Computed values

Within LMBJ, PdS2O5 in C2/c, No. 15 (+1.2% (010) biaxial strain) is found to have a calculated band gap of 1.72 eV. Within GGA-PBEsol, Au2I4BrCl in Pm is found to have a volume of 34.9 A^3/atom. Ti2Ag3 in I4/mmm, No. 139 was studied in AM05 (remark: doubtful: it includes the strain energy of another functional's geometry), where its formation energy equals 0.09 eV/atom. Within TPSS, GaNbCN in P-6m2, No. 187 is found to have a DOS near EF (about ±0.2 eV) of 0.555 states/eV per atom.